Relaxed structures from a DFT study of ZnTe (F-43m); in tension along [111]

They can include metastable forms, forms that only their symmetry keeps from distorting, and reference structures, such as a clean host or a free molecule. Many lattices were held, and may come from another functional.

The crystal (ZnTe), relaxed in r2SCAN with its tensile strain held at 1% and its other strains free:
{"group": "R3m", "cell": {"a": 4.315, "c": 10.699}, "sites": [["Te", "3a", 0, 0, 0.2494], ["Zn", "3a", 0, 0, 0.0006]]}

The crystal (ZnTe), relaxed in r2SCAN with its tensile strain held at 2.5% and its other strains free:
{"group": "R3m", "cell": {"a": 4.302, "c": 10.858}, "sites": [["Te", "3a", 0, 0, 0.2486], ["Zn", "3a", 0, 0, 0.0014]]}

The crystal (ZnTe), relaxed in r2SCAN with its tensile strain held at 5% and its other strains free:
{"group": "R3m", "cell": {"a": 4.283, "c": 11.123}, "sites": [["Te", "3a", 0, 0, 0.7524], ["Zn", "3a", 0, 0, 0.9976]]}

The crystal (ZnTe), relaxed in r2SCAN with its tensile strain held at 7.5% and its other strains free:
{"group": "R3m", "cell": {"a": 4.266, "c": 11.388}, "sites": [["Te", "3a", 0, 0, 0.7531], ["Zn", "3a", 0, 0, 0.9969]]}

The crystal (ZnTe), relaxed in r2SCAN with its tensile strain held at 10% and its other strains free:
{"group": "R3m", "cell": {"a": 4.253, "c": 11.653}, "sites": [["Te", "3a", 0, 0, 0.7531], ["Zn", "3a", 0, 0, 0.9969]]}

The crystal (ZnTe), relaxed in r2SCAN with its tensile strain held at 12.5% and its other strains free:
{"group": "R3m", "cell": {"a": 4.248, "c": 11.917}, "sites": [["Te", "3a", 0, 0, 0.2481], ["Zn", "3a", 0, 0, 0.0019]]}

The crystal (ZnTe), relaxed in r2SCAN with its tensile strain held at 15% and its other strains free:
{"group": "R3m", "cell": {"a": 4.251, "c": 12.182}, "sites": [["Te", "3a", 0, 0, 0.2505], ["Zn", "3a", 0, 0, 0.9995]]}

The crystal (ZnTe), relaxed in r2SCAN with its tensile strain held at 17.5% and its other strains free:
{"group": "R3m", "cell": {"a": 4.267, "c": 12.447}, "sites": [["Te", "3a", 0, 0, 0.745], ["Zn", "3a", 0, 0, 0.005]]}

The crystal (ZnTe), relaxed in r2SCAN with its tensile strain held at 13.5% and its other strains free:
{"group": "R3m", "cell": {"a": 4.249, "c": 12.023}, "sites": [["Te", "3a", 0, 0, 0.2491], ["Zn", "3a", 0, 0, 0.0009]]}

The crystal (ZnTe), relaxed in PBEsol with its tensile strain held at 1% and its other strains free:
{"group": "R3m", "cell": {"a": 4.282, "c": 10.617}, "sites": [["Te", "3a", 0, 0, 0.7507], ["Zn", "3a", 0, 0, 0.9993]]}

The crystal (ZnTe), relaxed in PBEsol with its tensile strain held at 2.5% and its other strains free:
{"group": "R3m", "cell": {"a": 4.268, "c": 10.775}, "sites": [["Te", "3a", 0, 0, 0.2484], ["Zn", "3a", 0, 0, 0.0016]]}

The crystal (ZnTe), relaxed in PBEsol with its tensile strain held at 5% and its other strains free:
{"group": "R3m", "cell": {"a": 4.247, "c": 11.037}, "sites": [["Te", "3a", 0, 0, 0.2473], ["Zn", "3a", 0, 0, 0.0027]]}

The crystal (ZnTe), relaxed in PBEsol with its tensile strain held at 7.5% and its other strains free:
{"group": "R3m", "cell": {"a": 4.229, "c": 11.3}, "sites": [["Te", "3a", 0, 0, 0.2465], ["Zn", "3a", 0, 0, 0.0035]]}

The crystal (ZnTe), relaxed in PBEsol with its tensile strain held at 10% and its other strains free:
{"group": "R3m", "cell": {"a": 4.215, "c": 11.563}, "sites": [["Te", "3a", 0, 0, 0.7538], ["Zn", "3a", 0, 0, 0.9962]]}

The crystal (ZnTe), relaxed in PBEsol with its tensile strain held at 12.5% and its other strains free:
{"group": "R3m", "cell": {"a": 4.206, "c": 11.826}, "sites": [["Te", "3a", 0, 0, 0.2466], ["Zn", "3a", 0, 0, 0.0034]]}

The crystal (ZnTe), relaxed in PBEsol with its tensile strain held at 17.5% and its other strains free:
{"group": "R3m", "cell": {"a": 4.216, "c": 12.351}, "sites": [["Te", "3a", 0, 0, 0.7486], ["Zn", "3a", 0, 0, 0.0014]]}

The crystal (ZnTe), relaxed in PBEsol with its tensile strain held at 16.25% and its other strains free:
{"group": "R3m", "cell": {"a": 4.211, "c": 12.22}, "sites": [["Te", "3a", 0, 0, 0.2499], ["Zn", "3a", 0, 0, 0.0001]]}

The crystal (ZnTe), relaxed in PBEsol with its tensile strain held at 15% and its other strains free:
{"group": "R3m", "cell": {"a": 4.208, "c": 12.089}, "sites": [["Te", "3a", 0, 0, 0.2486], ["Zn", "3a", 0, 0, 0.0014]]}

The crystal (ZnTe), relaxed in RPBE with its tensile strain held at 1% and its other strains free:
{"group": "R3m", "cell": {"a": 4.421, "c": 10.961}, "sites": [["Te", "3a", 0, 0, 0.2495], ["Zn", "3a", 0, 0, 0.0005]]}

The crystal (ZnTe), relaxed in RPBE with its tensile strain held at 2.5% and its other strains free:
{"group": "R3m", "cell": {"a": 4.41, "c": 11.124}, "sites": [["Te", "3a", 0, 0, 0.7512], ["Zn", "3a", 0, 0, 0.9988]]}

The crystal (ZnTe), relaxed in RPBE with its tensile strain held at 5% and its other strains free:
{"group": "R3m", "cell": {"a": 4.392, "c": 11.395}, "sites": [["Te", "3a", 0, 0, 0.2482], ["Zn", "3a", 0, 0, 0.0018]]}

The crystal (ZnTe), relaxed in RPBE with its tensile strain held at 7.5% and its other strains free:
{"group": "R3m", "cell": {"a": 4.378, "c": 11.667}, "sites": [["Te", "3a", 0, 0, 0.248], ["Zn", "3a", 0, 0, 0.002]]}

The crystal (ZnTe), relaxed in RPBE with its tensile strain held at 10% and its other strains free:
{"group": "R3m", "cell": {"a": 4.369, "c": 11.938}, "sites": [["Te", "3a", 0, 0, 0.7512], ["Zn", "3a", 0, 0, 0.9988]]}

The crystal (ZnTe), relaxed in RPBE with its tensile strain held at 12.5% and its other strains free:
{"group": "R3m", "cell": {"a": 4.369, "c": 12.209}, "sites": [["Te", "3a", 0, 0, 0.7488], ["Zn", "3a", 0, 0, 0.0012]]}

The crystal (ZnTe), relaxed in RPBE with its tensile strain held at 15% and its other strains free:
{"group": "R3m", "cell": {"a": 4.377, "c": 12.481}, "sites": [["Te", "3a", 0, 0, 0.2547], ["Zn", "3a", 0, 0, 0.9953]]}

The crystal (ZnTe), relaxed in RPBE with its tensile strain held at 11.25% and its other strains free:
{"group": "R3m", "cell": {"a": 4.368, "c": 12.074}, "sites": [["Te", "3a", 0, 0, 0.2499], ["Zn", "3a", 0, 0, 0.0001]]}
